Calculated properties

[HSE] ordered InAs0.5Sb0.5 [Pmc2_1, #26]: calculated HOMO-LUMO gap = 0.120 eV
[GGA-PBEsol] (001) AuBa2O4 surface [I4/mmm, #139], 19.3 Å thick: surface energy = 0.54 J m-2